First-principles data

| compound | space group | system | theory | mean atomic volume [Å^3/atom] |
|---|---|---|---|---|
| ordered In₀.₇₅Al₀.₂₅N | Pm | uniaxial strain ∥ [100]: -2% | PET-OMAD-S (machine-learned potential) | 14.0 |